Calculated properties

r2SCAN+rVV10 run on Mg2(CH2O2N)(BO3) in Ama2 finished: total (electronic + ionic) dielectric constant = 4